Calculated properties

r2SCAN gives triclinic Y$_{9}$Hf$_{10}$N$_{20}$ (#2) a bulk modulus of 207 GPa.

r2SCAN gives cubic LiMg$_{3}$Pd$_{8}$Sn$_{4}$ (#221) a bulk modulus of 123 GPa.

r2SCAN+U predicts that Y18FeMo5O36 (P-3) has a bulk modulus of 159 GPa.

r2SCAN+rVV10 predicts that MoGa2 (Fddd) has a bulk modulus of 166 GPa.

r2SCAN+rVV10 gives Ag2HgSnSe3S (Cm) a bulk modulus of 41 GPa.

r2SCAN+rVV10 gives tetragonal B$_{2}$AsP (#122) a bulk modulus of 158 GPa.

r2SCAN predicts that Li2GaAlSi4As8 (P-4) has a bulk modulus of 65 GPa.

r2SCAN gives PbSbF7 (P-1) a bulk modulus of 28 GPa.

r2SCAN+rVV10 gives Hg5Cd11P32 (P1) a bulk modulus of 63 GPa.

r2SCAN predicts that trigonal CaBi$_{2}$O$_{6}$ (#150) has a bulk modulus of 109 GPa.

r2SCAN gives GdFeO3-type YVO$_{3}$ a bulk modulus of 199 GPa.

r2SCAN predicts that rhombohedral Zr$_{19}$N$_{20}$ (#160) has a bulk modulus of 247 GPa.

r2SCAN gives trigonal HfGe$_{2}$N$_{4}$ (#164) a bulk modulus of 100 GPa.

r2SCAN+rVV10 predicts that orthorhombic KZr$_{2}$Se$_{4}$ (#62) has a bulk modulus of 59 GPa.

r2SCAN gives trigonal Zr$_{4}$CuAl$_{7}$ (#164) a bulk modulus of 123 GPa.

r2SCAN predicts that monoclinic Pd$_{5}$Ge$_{3}$ (#15) has a bulk modulus of 147 GPa.

r2SCAN+U predicts that Ba2Bi2O5 (Pnnm) has a bulk modulus of 62 GPa.

r2SCAN predicts that monoclinic BiSbSiO$_{5}$ (#4) has a bulk modulus of 23 GPa.

r2SCAN predicts that trigonal MgIr$_{2}$Sn$_{2}$ (#164) has a bulk modulus of 140 GPa.

r2SCAN predicts that orthorhombic LaYGe$_{2}$O$_{7}$ (#74) has a bulk modulus of 202 GPa.

r2SCAN+U predicts that Cu3Al4O8 (P21/c) has a bulk modulus of 176 GPa.

r2SCAN+rVV10 gives orthorhombic K$_{3}$Na$_{2}$In$_{4}$I$_{9}$ (#71) a bulk modulus of 16 GPa.

r2SCAN+rVV10 gives tetragonal CdAl$_{4}$As$_{4}$Te (#82) a bulk modulus of 67 GPa.

r2SCAN predicts that triclinic NaLi$_{2}$VSi$_{4}$O$_{12}$ (#2) has a bulk modulus of 69 GPa.